Compound, Space group, System, Functional, Remark, Result
a free-standing (100) film of 6 cation layers cut from polar orthorhombic (Pca21) ZrO2, -, "polar axis c, 1×2 cell, bare, doped with 1 Zn for Zr and 1 O vacancy per 51 Å² cell, dopants in the second cation layer", r²SCAN+rVV10, not checked against measurements, "dissolution energy of wurtzite ZnO in the host, releasing monoclinic ZrO2 1.086 eV per Zn; doping-induced change in the vacuum level difference (dopant-side surface minus opposite surface) 0.19 eV"
cyclo[CH2CH2CH2CH2CH2CH2CHCH]* dissociating to cyclo[CH2CH2CH2CHCH2CH2CHCH]* + H* on the θ-phase CuAl2(101) surface with Al/Cu termination, -, -, r²SCAN+rVV10//rev-vdW-DF2, not checked against measurements, reaction energy with each species adsorbed separately 0.09 eV
gas-phase abstraction from PtF6 by SiCl3 to form PtF5 and SiCl3F, -, -, collision theory for hard spheres 5 Å across, "not checked against measurements; no saddle was found, and the real rate may be far lower", "log10 k∞ at 100 °C (upper limit, k∞ in cm³ molecule⁻¹ s⁻¹) -9.6; log10 k∞ at 200 °C (upper limit, k∞ in cm³ molecule⁻¹ s⁻¹) -9.6; log10 k∞ at 300 °C (upper limit, k∞ in cm³ molecule⁻¹ s⁻¹) -9.5; log10 k∞ at 400 °C (upper limit, k∞ in cm³ molecule⁻¹ s⁻¹) -9.5"
C-type Y2O3, -, "substitutional Al impurity at the Y site, charge -1, spin 1/2, on the Y site with 6 O at a mean 2.28 Å, about C1 symmetry, nucleus: Al with 4 O at 1.85 to 1.89 Å, part of the defect, 3.64 Å from the atom with the most spin", HSE06, the isotropic part lacks core polarization, smallest-magnitude principal component of A(²⁷Al) 18.4 MHz; intermediate-magnitude principal value of the ²⁷Al hyperfine tensor 18.6 MHz; largest-magnitude principal value of the ²⁷Al hyperfine tensor 20.1 MHz
BH3 on B-precovered Mo(321) (16.2 B/nm²), -, cell cross-section 1.11 nm^2, rev-vdW-DF2, the search may have missed a lower arrangement of the layer, minimum B-B bond length between adsorbate and surface 1.76 Å; smallest bond length between B of the adsorbate and Mo of the surface 2.38 Å; smallest bond length between H of the adsorbate and Mo of the surface 1.96 Å; longest B–H bond in the adsorbed species 1.28 Å
ZrSiO4, I41/amd, "F on O's site next to P on Si's site, charge +1, spin 1/2, about Cs symmetry, nucleus: O with 1 Si at 1.65 Å and 2 Zr at 2.18 to 2.25 Å, 2.57 Å from the atom with the most spin", r²SCAN on HSE06 geometries, this charge is never the stable one, electric quadrupole interaction constant eQV_zz/h of O-17 2.83 MHz; Voronoi spin population of the atom 0.066 electrons
Ni3Si, Pm-3m, "interstitial P, under 1 bar each of PH3 and H2, if no compound forms", PBEsol on rescaled r²SCAN geometries, "not checked against measurements; the small cell strains the interstitial, raising its energy", base-10 logarithm of the solid solubility of phosphorus at 100 °C in atoms per matrix atom -35.1; base-10 logarithm of the solid solubility of phosphorus at 400 °C in atoms per matrix atom -18.9; base-10 logarithm of the solid solubility of phosphorus at 800 °C in atoms per matrix atom -11.2
gas-phase dissociative ionization e⁻ + HfF3(NMe2) → HfF3 + NMe2⁺ (rearranged) + 2 e⁻, -, -, CCSD(T)//ωB97X-D3(BJ), not checked against measurements, thermodynamic threshold energy at 0 K 9.90 eV
a-InGaZnO (In:Ga:Zn = 4:1:1), -, "In atom (neighbours O at 2.05, 2.07, 2.16, 2.19 and 2.29 Å; nearest metal In at 3.16 Å; 1.97 Å from the defect) at an O vacancy (charge +2; the missing O was bonded to 4 In; nearest metals In at 2.0 Å, In at 2.3 Å, In at 2.5 Å, In at 2.6 Å and In at 3.1 Å)", r²SCAN ΔSCF, "not checked against measurements; a learned potential made the glass; includes a lasting rearrangement of the glass; without the cell's charged background, about 0.2 eV higher per unit of positive charge", In 3d XPS binding energy shift vs. the mean over In atoms in the defect-free film 0.32 eV
"bare CoSi2(111), ending in a Si-Co-Si trilayer", -, "ordered monolayer of the amine C18H39N (R-NH2 → RNH2*, R = octadecyl), 5.47 molecules per nm², 2 per cell", rev-vdW-DF2, this kind of calculation missed its lab check; not every molecule is bonded to the surface, "SAM thickness (uncoated surface's top atom to molecules' top atom, H atoms excluded) 25.3 Å"
Si (Fd-3m) with Be on 3.12% of the Si sites (1.5×10²¹ cm⁻³), -, "periodic array of neutral dopants, at the undoped r2SCAN lattice, no spin-orbit coupling", r2SCAN, the same calculation in HSE06 missed its lab check, optical hole mass with EF shifted rigidly in the undoped host bands to give the same hole count 0.433 m₀; unscreened plasma energy Ep for an equal density of holes in the frozen band structure of the undoped crystal 3.14 eV
first transition state in the aqueous cleavage of the Si-F bond of Si(OH)3-F by water, -, "4 further explicit waters, in pure water, associative path; at this point: Si-O forms", ωB97M-V/SMD//B3LYP-D4, -, Wiberg bond order (WBO) of the silicon–fluorine bond to the leaving group 0.56; IAO partial charge of the central Si 1.95 e; leaving F atom charge (IAO) -0.62 e; WBI of the forming Si–O bond 0.21
monoclinic HfO2, "P2_1/c, no. 14", "complex formed by a substitutional Lu impurity at the Hf site and a substitutional F impurity at the O site, charge +1, spin 1/2, on the O site with 3 Hf at a mean 2.08 Å, about C1 symmetry, nucleus: Lu with 6 O at 2.14 to 2.38 Å and 1 F at 2.22 Å, part of the defect, 2.38 Å from the atom with the most spin", HSE06, the isotropic part lacks core polarization, smallest-magnitude principal ¹⁷⁵Lu hyperfine value -7.52 MHz; principal ¹⁷⁵Lu hyperfine value (middle in size) -22.6 MHz; principal ¹⁷⁵Lu hyperfine value (largest in size) -23.6 MHz
missing indium atom near the interface of In0.5Ga0.5As coherently grown on InP(001), -, "6.7 Å from the interface 1 plane, in InP, coordinated to 4 P", r2SCAN, one site in one model; a metastable level in HSE06; the defect moves or rebonds away from this site; not converged with the cell's size; the same calculation in HSE06 missed its lab check, -1/-2 trap level above the In0.5Ga0.5As valence band edge 0.06 eV
Mg3CdTe4, "P-43m, no. 215", "substitutional Gd impurity at the Cd site, chemically ordered alloy, elemental reservoirs (Δμi = 0 for all species)", HSE06, the guest's 4f shell is frozen; not checked against measurements, "formation energy (EF = Eg/2) -1.55 eV; thermodynamically stable charge state at EF = E_VBM + Eg/2 1 e; E_f(q = +1, EF = E_VBM) -2.93 eV"
Si–N bond scission by N(CH3)4⁺/OH⁻ in water for the Si(NH2)2F-N(SiH3)2 cluster model of silicon nitride, -, "3 additional explicit water molecules, 1 M preassociated etchant, associative pathway", ωB97M-V/SMD//B3LYP-D4, this method missed its lab check; ωB97M-V's Si-N barriers are far below those from measured etch rates, gas-phase electronic term ΔE‡_gas of the Gibbs energy of activation at 25 °C 83.8 kJ/mol; continuum solvation contribution to ΔG‡ at 25 °C -20.9 kJ/mol; ΔZPE term of the free-energy barrier ΔG‡ at 25 °C -6.8 kJ/mol; finite-temperature enthalpy correction to the Gibbs free energy barrier (without ZPVE) at 25 °C 1.4 kJ/mol; activation entropy term −TΔS‡ at 25 °C -3.4 kJ/mol